[PET-OMat-S (machine-learned potential)] CrCoTe4 in P2_1/c: bulk modulus B0 = 80 GPa
[LDA] wurtzite InN in P63mc: bulk modulus B0 = 146 GPa; vs observed: bulk modulus 139 GPa (wurtzite, from measured elastic constants)
[r2SCAN] AlRu2Nb in Fm-3m: bulk modulus B0 = 247 GPa
[PET-OMat-S (machine-learned potential)] Al2NiCo in Cmmm: bulk modulus B0 = 163 GPa
[MACE-MPA-0 (machine-learned potential)] GeAl2HfO6 in P4/mmm: bulk modulus B0 = 210 GPa
[PET-OMat-S (machine-learned potential)] TaMoO4 in I41md (remark: doubtful: it relaxed to a cell whose proportions differ from the given one's by over 8%): bulk modulus B0 = 203 GPa
[rev-vdW-DF2] PbSnO2 in P4mm: bulk modulus B0 = 36 GPa
[rigid-ion Morse (force field)] Mg2SnGeO6 in R3: bulk modulus B0 = 203 GPa
[MACE-MPA-0 (machine-learned potential)] KLaNb2O6 in P4/mmm: bulk modulus B0 = 176 GPa
[PBEsol] cinnabar-type HgTe: bulk modulus B0 = 32 GPa; vs observed: HgTe (zincblende, F-43m): bulk modulus 42.3 GPa
[PET-MAD-S 1.6 (machine-learned potential)] YSc2N3 in P-3m1: bulk modulus B0 = 171 GPa
[r²SCAN+D3(BJ)] ordered In0.5Ga0.5S in R3m: bulk modulus B0 = 38 GPa
[MACE-MPA-0 (machine-learned potential)] Cd2ZnTe3 in P3m1: bulk modulus B0 = 37 GPa
[PET-OMat-S (machine-learned potential)] AlFeSc2O6 in R3: bulk modulus B0 = 178 GPa
[PET-OMat-S (machine-learned potential)] AlCuPt in Imma: bulk modulus B0 = 154 GPa
[PBEsol] AlGa2N3 in Immm: bulk modulus B0 = 243 GPa